Formula	Space group	System	Method	Seebeck coefficient with 10²⁰ electrons per cm³ at 900 K, with scattering in proportion to the density of states [μV/K]	Seebeck coefficient with 10²⁰ holes per cm³ at 900 K, with scattering in proportion to the density of states [μV/K]
germanium telluride (GeTe)	Pnma, No. 62	temperature: 900, bands: hse06, doping: 20	Boltzmann transport with scattering in proportion to the density of states (r2SCAN's bands fitted to HSE06's, with spin-orbit coupling)	-132	142
chalcopyrite MgSnP2	-	temperature: 900, bands: hse06, doping: 20	Boltzmann transport with scattering in proportion to the density of states (r2SCAN's bands fitted to HSE06's, with spin-orbit coupling)	-41	224